DFT results

MoTe2, 2D sheet, bilayer, 180° twist, Te above a hollow site by rev-vdW-DF2 => lattice constant a 3.535 Å, mean distance to the nearest neighbour 2.730 Å, height between the outermost atoms 10.84 Å, spacing of the two layers' centres 7.215 Å
Sc2SeTe2, sheet, two layers, parallel, Te over Te by PBE+D3(BJ) => lattice constant a 4.004 Å, mean distance to the nearest neighbour 2.775 Å, height between the outermost atoms 16.44 Å, spacing of the two layers' centres 9.739 Å